Ti2GeO6 (C2) by HSE06 (remark: doubtful: it includes the strain energy of another functional's geometry) => energy relative to the composition-weighted average of GeO2 and TiO2 in their P3221 forms -1.267 meV/atom